{"compound": "bare Co(0001) surface relative to amorphous HfO₂ with 6.7 OH nm⁻²", "system": "initial uptake of tetrakis(dimethylamido)hafnium after the inhibitor acetylacetone (enol) (100 Pa; a full layer wherever it stays), p_precursor = 10 Pa", "method": "transition-state theory on rev-vdW-DF2//r²SCAN+rVV10 (no better than guessing on published processes)", "remark": "this method missed its lab check on sticking probabilities; first steps on ideal surfaces, not a film's selectivity; one patch of a glass that a learned potential made; the limits are for a further step that takes 1 s or no time; this approach missed its lab check on selectivity; uptake on Co(0001) is rough; uptake on HfO2 may be too low", "lower bound on the base-10 logarithm of the uptake rate on Co(0001) relative to HfO₂ at 150 °C": -5.8, "lower bound on the base-10 logarithm of the uptake rate on Co(0001) relative to HfO₂ at 250 °C": -4.5, "upper limit of log10 of the uptake rate on Co(0001) over that on HfO₂ at 150 °C": 0.4, "upper limit of log10 of the uptake rate on Co(0001) over that on HfO₂ at 250 °C": 3.2}